Q: What does r2SCAN+rVV10 give for the (110) surface of tetragonal Be2 P4 Pb1 Si1 (I$\bar{4}$) (remark: from the mean of two faces 0.4 eV apart)?
A: The VBM depth below vacuum (semi-local functional) is 5.40 eV and the χ (semilocal DFT) is 5.21 eV.

Task: estimate the r2SCAN+rVV10 result for the (010) surface of monoclinic Hg2 Mg1 Se3 (Cc).
Answer: VBM depth below vacuum (semi-local functional) 5.93 eV and χ (semilocal DFT) 5.36 eV

Task: estimate the r2SCAN+rVV10 result for the (010) surface of orthorhombic Ga1 Se3 Y1 (Cmc2$_1$).
Answer: VBM depth below vacuum (semi-local functional) 6.45 eV and χ (semilocal DFT) 4.85 eV

Task: estimate the r2SCAN result for the (001) surface of CaFe2O4-type strontium yttrium oxide (atoms: as cut).
Answer: VBM depth below vacuum (semi-local functional) 6.61 eV and χ (semilocal DFT) 2.31 eV